Si•(O₂Si) dangling bond near the Si(110)/SiO2 boundary, 1.4 Å into the amorphous SiO2 from interface 1, total charge 0, reaction: Si• + NH3 → Si-NH2 + H; HSE06 (remark: one path at one site in one model; the released atom ends up bonded, not free; an end point may not be fully relaxed; not checked against measurements); initial-state energy on the reaction path, measured from the bare neutral dangling bond and isolated NH3: 0.48 eV
near-interface Si dangling bond with two C and one N back-bonds at nitrided SiO2 on 4H-SiC(11-20), 0.6 Å into the 4H-SiC from interface 2, total charge 0, reaction: Si• + NH3 → Si-NH2 + H; HSE06 (remark: one path at one site in one model; the bonds that change differ from those named; an end point may not be fully relaxed; not checked against measurements); initial-state energy on the reaction path, measured from the bare neutral dangling bond and isolated NH3: -0.42 eV; apparent reaction barrier measured from the isolated neutral dangling bond and gaseous NH3: 1.36 eV; relative energy of the final state (zero: separated neutral dangling bond and NH3 gas molecule): 0.82 eV